Computed values

HSE run on m-ZrO2, H–N complex (H(i)–N(O)), charge -1, spin 1/2, on the O site with 3 Zr at a mean 2.09 Å, about C1 symmetry, nucleus: Zr with 7 O at 2.09 to 2.27 Å, 3.3 Å from the atom with the most spin (remark: hardly checked against measurements for such a metal; this charge is never the stable one; much of the isotropic part may be the PAW potential's error; the isotropic part is numerically unsure by about 3 MHz; the orbital term is left out, and may be large; the isotropic part lacks core polarization) finished: a_iso(⁹¹Zr) = 31.9 MHz